Computed values

Q: What does r2SCAN+rVV10 give for ScAlF₆ (R-3)?
A: The E_form is -4.10 eV per atom.

Task: estimate the r2SCAN meta-GGA result for Sr₂N (R-3m) (nonmagnetic calculation).
Answer: E_form -0.69 eV per atom

Q: What does r2SCAN+rVV10 give for LaInI (R-3m)?
A: The density is 5.77 g/cm3 and the atomisation energy per atom is 3.98 eV per atom.

Q: What does r2SCAN meta-GGA give for interstitial H in YPdCu4 (P-6m2)?
A: The single-atom hydrogen binding energy in the host is 0.10 eV, the effective volume of one added hydrogen atom is 2.0 Å³ and the change in total magnetic moment of the cell on adding one H atom is 0.00 μ_B.

Q: What does r2SCAN+rVV10 give for TbBeCl₅ (C2/c) (remark: 4f moments left out)?
A: The net spin moment is 0.00 Bohr magnetons per atom.

Q: What does r2SCAN meta-GGA give for PtSi₅₃ (R3m)?
A: The E_form is 0.01 eV per atom.

Task: estimate the r2SCAN meta-GGA result for Eu₂Pd₂In (C2/c).
Answer: net spin moment 2.83 Bohr magnetons per atom

Q: What does r2SCAN+rVV10 give for Ag2CdCl4 (Imma)?
A: The density is 4.58 g/cm3, the formation energy with respect to competing phases is 25 meV atom⁻¹ and the atomisation energy per atom is 2.82 eV per atom.

Experiment gives Zr2TlN (P63/mmc) a density of 9.6 g/cm³ (M2AX (211 MAX phase), theoretical density from lattice parameters).
Q: What does r2SCAN meta-GGA give for Zr2TlN (P63/mmc)?
A: The density is 9.40 g/cm3, the formation energy with respect to competing phases is -27 meV atom⁻¹, the atomisation energy per atom is 5.68 eV per atom and the N(EF) is 0.44 per eV per atom.

Q: What does r2SCAN meta-GGA give for LuAlI₄ (P2/c)?
A: The calculated VBM–CBM gap is 2.04 eV.

Q: What does r2SCAN meta-GGA give for BaY₂PtO₅ (P4/mbm)?
A: The shear modulus μ is 67 GPa and the modulus of elasticity in tension is 175 GPa.

Task: estimate the r2SCAN meta-GGA result for CaCu5-type LaCu₅ (P6/mmm).
Answer: atomic volume 15.5 Å³ per atom

Q: What does r2SCAN meta-GGA give for Cu: the Cu(100) surface with 1 O and 1 H added, structure deb521?
A: The energy relative to the starting structure is -0.29 eV.

Task: estimate the DFT code (rVV10) result for the pyrazine-bridged coordination polymer [Zn(NbOF₅)(C4H4N2)2] strained by +1.5%.
Answer: PLD 3.56 angstrom, CO₂ binding strength 54.2 kJ/mol, C₂H₂ binding strength 58.9 kJ/mol and Xe binding energy 45.1 kJ/mol

Task: estimate the DFT (PBE) result for TaMoN (P4/nmm).
Answer: net spin moment 0.00 Bohr magnetons per atom

Q: What does r2SCAN+rVV10 give for SnGeO₄ (P2₁/c)?
A: The E_form is -1.89 eV per atom.

Task: estimate the r2SCAN meta-GGA result for Al2O3: the α-Al2O3(0001) surface with 1 Cl, 1 F and 2 H added, and 1 O removed, structure b498be.
Answer: energy relative to the starting structure -0.21 eV

Task: estimate the HSE06 hybrid DFT result for three-coordinated O vacancy next to the Mg dopant in the polar phase of HfO₂ (Δμ(O) = −2 eV).
Answer: relaxation energy E_rel of the first electron 1.21 eV, optical ionization energy of the first trapped electron 2.88 eV and binding energy E_bind 1.75 eV

Q: What does RPBE give for a (1 1 1)-oriented surface of Co₁₁Ni₁₂B₆ (Fm-3m)?
A: The adsorption energy of atomic nitrogen at the GGA-RPBE level is -0.10 eV, the adsorption energy of atomic oxygen at the GGA-RPBE level is -0.46 eV and the difference in energy of adsorption (N minus O) at the GGA-RPBE level is 0.37 eV.

Task: estimate the r2SCAN+U result for CrVO₅ (P4/n).
Answer: calculated smallest valence-to-conduction band separation at the same k-point 2.06 eV

Task: estimate the VASP (PBEsol with hybrid band edges) result for GaAs–20% GaP solid solution with 10^18.8 cm⁻³ Be doping, grown at 900 °C (anion share 0).
Answer: common logarithm of the number of holes per cubic centimeter 18.79 and chemical-potential supersaturation -0.284 eV

Q: What does VASP (RPBE) give for Pt/Pd(111) at −1% strain?
A: The minimum site-exchange energy with the second layer is 0.02 eV, the offset of OH above the linear scaling relation is 0.31 eV, the η_ORR is 0.550 V and the electrochemical dissolution potential is 1.18 V.

Task: estimate the r2SCAN meta-GGA result for Pd₃Sb (Fm-3m).
Answer: E_form -0.37 eV per atom

Task: estimate the r2SCAN meta-GGA result for InNbTeO₅(TeO₃) (Pca2₁).
Answer: density 6.10 g/cm3, formation energy with respect to competing phases -7 meV atom⁻¹ and atomisation energy per atom 4.80 eV per atom

Q: What does our DFT code (PBEsol) give for Si: the Si(001) surface with 1 F, 1 Ge and 1 H added, and 1 Si removed, structure 3d0ba6?
A: The energy relative to the starting structure is -0.14 eV.

Q: What does r2SCAN meta-GGA give for YCuO3 (P63/mmc)?
A: The density is 5.45 g/cm3, the formation energy with respect to competing phases is 77 meV atom⁻¹, the atomisation energy per atom is 5.54 eV per atom and the N(EF) is 0.15 per eV per atom.

Q: What does VASP (PBEsol with hybrid band edges) give for phosphorus-doped GaSe with a dopant concentration of 10^18.35 cm⁻³, grown at 550 °C and anion share 1?
A: The common logarithm of the number of holes per cubic centimeter is 16.12, the log10(compensating charge concentration [cm^-3]) is 16.9 and the chemical-potential supersaturation is 0.590 eV.

Task: estimate the VASP (PBEsol with hybrid band edges) result for a cubic GaN crystal with 10^15.6 magnesium atoms per cubic centimeter, grown at 1000 °C and anion share 1 in a hydrogen ambient of 10^−1 bar and subsequently heat-treated at 800 °C (remark: hydrogen from H2 or its compound with the anion, whichever gives it the lower chemical potential).
Answer: acceptor depth 0.127 eV

Task: estimate the r2SCAN meta-GGA result for a (1 1 2)-oriented surface of TbNi₂As₂ (P4/nmm).
Answer: adsorption energy of the undissociated CH₄ molecule with the r²SCAN meta-GGA -0.29 eV

Q: What does our DFT code (r2SCAN) give for a solid solution of 45 mol% InP in GaP, Mg-doped at a level of 10^18.9 cm⁻³, grown under hydrogen (10^−1 bar, 1000 °C, anion share 0.65) and thermally annealed at 475 °C?
A: The common logarithm of the number of holes per cubic centimeter is 18.90, the log10(compensating charge concentration [cm^-3]) is 14.45 and the chemical-potential supersaturation is -0.270 eV.

Q: What does r2SCAN+rVV10 give for a neutral Se vacancy in AgNbSe3 (Cmcm) (Se-rich)?
A: The formation energy E_f is 1.60 eV.

Q: What does r2SCAN+rVV10, against HSE06's band edges give for N on O's site in K2HgO2 (I4/mmm)?
A: The donor level below the CBM is 2.78 eV, the dopant acceptor level above the valence band maximum is 2.63 eV and the deepest defect energy level (above the VBM or below the CBM, whichever is closer) is 0.74 eV.